{"formula": "Ru(C2H5)Cp(CO)2 adsorbed on Ru(10-15) precovered with 8.9 O per nm²", "case": "A = 1.69 nm²", "xc": "RPBE//rev-vdW-DF2", "remark": "the same calculation in rev-vdW-DF2 missed its lab check on clean surfaces; the layer rearranges into a higher form than its reference, and a lower one may exist; the layer has a lower arrangement that the search missed; the search may have missed a lower arrangement of the layer; it binds differently on the clean surface", "change in adsorption energy from the clean surface (positive if weaker) [eV]": 0.59}